a-SiO₂ (4.1 OH/nm²), reaction Si(OH)(OtBu)3 → C12H27O4Si* + H* (by O-H scission; Si(OH)(OtBu)3 = tris(tert-butoxy)(hydroxy)silane) at a full inhibitor layer of (dimethylamino)trimethylsilane (bound by SiMe3(NMe2) + H* → SiC3H9* + C2H7N; 2.8 per nm²), less one molecule per cell,, 1.45 nm² supercell; HSE06-D3(BJ)//r2SCAN+rVV10 (remark: not checked against measurements; one patch of a glass that a learned potential made; the slab has a lower form); TS energy relative to separated reactants: 0.83 eV; energy barrier with respect to the adsorbed state: 1.84 eV; change in transition-state energy on inhibition, inhibited minus uninhibited, most favourable site on each surface: 1.16 eV; ΔE, separated reactants → adsorbed products: -0.93 eV
bare Cu(111), tricarbonyl(trimethylenemethane)ruthenium adsorbed, 0.88 nm² cell, gas at 10 Pa; transition-state theory on optB88-vdW//r2SCAN+rVV10 (remark: not checked against measurements; a lower, reacted state exists); common logarithm of the fraction of sites occupied by the intact molecule at equilibrium at 250 °C, disregarding reactions: -13.0
a-HfO₂ (6.7 OH/nm²), reaction [C8H17O3P]H* + Hf(NMe2)4 → [C8H17O3P]Hf(NMe2)3* + HNMe2 (Hf(NMe2)4 = tetrakis(dimethylamido)hafnium) at a full inhibitor layer of octylphosphonic acid (bound by OctPO3H2 + OH* → PC8H17O3* + H* + H2O; 5.0 per nm²), less one molecule per cell,, 10 Pa gas pressure, 1.19 nm² cell; transition-state theory on optB88-vdW//r2SCAN+rVV10 (remark: not checked against measurements; from a constrained structure, not a true saddle; one patch of a glass that a learned potential made; the final products' energy is unknown; the reference layer relaxed to a lower form; with estimated vibrations); log10 of the net turnover frequency in s⁻¹ at 150 °C, neglecting competing reactions: -53.0; log10 of the net turnover frequency in s⁻¹ at 250 °C, neglecting competing reactions: -44.4; log10 of the net turnover frequency in s⁻¹ at 350 °C, neglecting competing reactions: -38.5
clean (0001) surface of ruthenium, dicobalt hexacarbonyl tert-butylacetylene adsorbed on a full inhibitor layer of aniline (bound by aniline → C6H6N* + ½ H2; 1.9 per nm²), 10 Pa gas pressure, 1.57 nm² cell; transition-state theory on optB88-vdW//r2SCAN+rVV10 (remark: not checked against measurements; with estimated vibrations); common logarithm of the fraction of sites occupied by the intact molecule at equilibrium at 250 °C, disregarding reactions: -3.5
bare TiN(100), reaction C5H9O2* + H2 → tBuCOOH + H* at a full inhibitor layer of pivalic acid (bound by tBuCOOH → C5H9O2* + ½ H2; 3.9 per nm²), 1.78 nm² cell, gas at 10 Pa; transition-state theory on r2SCAN+rVV10 (remark: this method missed its lab check on layers' densities and losses; a higher saddle may lie on the way; the reference surface relaxed to a lower form); activation energy for reaction out of the adsorbed state from the Arrhenius equation at 250 °C: 1.93 eV; log₁₀ of the Arrhenius prefactor for the surface reaction starting from the adsorbed state, in s⁻¹, at 250 °C: 11.9; base-10 logarithm of the unimolecular rate constant from the adsorbed state in s⁻¹ at 250 °C: -6.7; log10(k_−1/s⁻¹) for the reverse step at 250 °C: 12.7; decadic logarithm of the reaction probability per incident molecule at 250 °C: -19.8
bare W(110), reaction C6H5* + H2 → C6H6 + H* at a full inhibitor layer of C6H6 (bound by C6H6 → C6H5* + ½ H2; 2.7 per nm²), 1.48 nm² cell; optB88-vdW//r2SCAN+rVV10 (remark: r2SCAN+rVV10 missed its lab check on layers' densities and losses; a lower path may exist; the saddle may be that of another motion); energy barrier with respect to the adsorbed state: 0.57 eV; TS energy relative to separated reactants: 0.48 eV; largest barrier from any local minimum along the path: 1.05 eV
a-Al₂O₃ (7.2 OH/nm²), reaction O-H* + InCp → O-In* + CpH (InCp = (cyclopentadienyl)indium) at a full inhibitor layer of (dimethylamino)trimethylsilane (bound by SiMe3(NMe2) + H* → SiC3H9* + C2H7N; 2.7 per nm²), 10 Pa gas pressure, 1.11 nm² cell; transition-state theory on rev-vdW-DF2//r2SCAN+rVV10 (remark: not checked against measurements; one patch of a glass that a learned potential made; the slab has a lower form; with estimated vibrations); activation energy for reaction out of the adsorbed state from the Arrhenius equation at 250 °C: 0.82 eV; base-10 logarithm of the unimolecular rate constant from the adsorbed state in s⁻¹ at 250 °C: 4.5; log10(k_−1/s⁻¹) for the reverse step at 250 °C: 3.9; decadic logarithm of the reaction probability per incident molecule at 250 °C: -8.2
amorphous MoO3 with 4.1 OH per nm² (a model of molybdenum's native oxide), MoCl5 adsorbed on a full inhibitor layer of (dimethylamino)trimethylsilane (bound by SiMe3(NMe2) + H* → SiC3H9* + C2H7N; 2.7 per nm²), 1.46 nm² cell, gas at 10 Pa; transition-state theory on optB88-vdW//r2SCAN+rVV10 (remark: not checked against measurements; a surface atom is drawn up, over an unknown barrier; one patch of a glass that a learned potential made; with estimated vibrations); common logarithm of the fraction of sites occupied by the intact molecule at equilibrium at 400 °C, disregarding reactions: -7.9
clean (111) surface of platinum, reaction C5H4N* + H2 → pyridine + H* at a full inhibitor layer of pyridine (bound by pyridine → C5H4N* + ½ H2; 4.2 per nm²), 1.67 nm² supercell; optB88-vdW//r2SCAN+rVV10 (remark: r2SCAN+rVV10 missed its lab check on layers' densities and losses); E_des of the gaseous product: 1.04 eV
(2×1)-O/Mo(110) with 1/2 ML of O at 3-fold sites, reaction HfCl4 → HfCl3* + Cl* at a full inhibitor layer of butanethiol (bound by BuSH → C4H9S* + ½ H2; 5.0 per nm²), less one molecule per cell,, 10 Pa gas pressure, 1.82 nm² cell; transition-state theory on rev-vdW-DF2//r2SCAN+rVV10 (remark: not checked against measurements; from a constrained structure, not a true saddle; the inhibitors move aside, over an unknown barrier; the reference layer relaxed to a lower form; the top may be a constrained point on the way into the layer; with estimated vibrations); base-10 logarithm of the unimolecular rate constant from the adsorbed state in s⁻¹ at 250 °C: 9.8
(0001) facet of wurtzite-type ZnO bearing 5.6 bridging hydroxyl (OH) groups per square nanometer, reaction O-H* + MoF6 → O-MoF5* + HF (with that O pulled off the surface in the product's settled form), 10 Pa gas pressure, 1.08 nm² cell; transition-state theory on r2SCAN+rVV10 (remark: this method missed its lab check on sticking probabilities; includes a rearrangement of the surface; the polar slab has an unscreened field; the saddle may be that of another motion); activation energy for reaction out of the adsorbed state from the Arrhenius equation at 250 °C: 1.02 eV; log₁₀ of the Arrhenius prefactor for the surface reaction starting from the adsorbed state, in s⁻¹, at 250 °C: 15.7; base-10 logarithm of the unimolecular rate constant from the adsorbed state in s⁻¹ at 250 °C: 5.9
Si(100)-(2×1) surface with one OH and one H per dimer and all OH groups aligned on one side of the row, methoxo(methyl)bis(methylcyclopentadienyl)hafnium adsorbed, 10 Pa gas pressure, 1.18 nm² cell; transition-state theory on optB88-vdW//r2SCAN+rVV10 (remark: not checked against measurements); common logarithm of the fraction of sites occupied by the intact molecule at equilibrium at 250 °C, disregarding reactions: -5.3
wurtzite CoO(0001) with 5.7 bridging OH per nm² (a model of cobalt's native oxide), MoO2Cl2 adsorbed on a full inhibitor layer of 3-hexyne (bound by hexyne + H* → C6H11*; 2.8 per nm²), 1.40 nm² cell; HSE06-D3(BJ)//r2SCAN+rVV10 (remark: not checked against measurements); E_ads of the molecule (negative = bound): -0.40 eV
bare Co(0001), reaction MoO2Cl2 → MoO2Cl2* (between the inhibitors) at a full inhibitor layer of butanal (bound by butanal → C4H7O* + ½ H2; 6.1 per nm²), less one molecule per cell,, 1.47 nm² cell, gas at 10 Pa; transition-state theory on rev-vdW-DF2//r2SCAN+rVV10 (remark: not checked against measurements; from a constrained structure, not a true saddle; the inhibitors move aside, over an unknown barrier; the reference layer relaxed to a lower form; the top may be a constrained point on the way into the layer; with estimated vibrations); activation energy for reaction out of the adsorbed state from the Arrhenius equation at 400 °C: 0.74 eV; base-10 logarithm of the unimolecular rate constant from the adsorbed state in s⁻¹ at 400 °C: 6.6; log10(k_−1/s⁻¹) for the reverse step at 400 °C: 0.4; log10 of the one-way (forward) rate per site in s⁻¹ at 400 °C, with no reverse reaction: -3.9
a-WO₃ with 4.1 OH/nm² (W native oxide model), reaction Mo(cht)(CO)3 → Mo(cht)(CO)2* + CO (Mo(cht)(CO)3 = tricarbonyl(cycloheptatriene)molybdenum), 1.46 nm² supercell; r2SCAN+rVV10 (remark: one patch of a glass that a learned potential made); d_Mo-O (new bond, product state): 2.20 Å